Simulation summary

Crystal; Space group; System; Method; Remark; Result
Ca2LaSc; P4mm; -; PBEsol; -; "elastic stiffness coefficient c33 33.18 GPa; elastic stiffness coefficient c44 20.52 GPa; ħω_p (directional average) 1.880 eV; in-plane Drude plasma frequency 1.888 eV; ħω_p,c 1.864 eV; directionally averaged resistivity–mean free path product 36.79 10⁻¹⁶ Ω m²"
Heusler FeCo2Ge; -; uniaxial [110] strain of -1.2%; HSE06; without LO-TO splitting; highest-frequency Γ mode without LO–TO splitting 260 cm^-1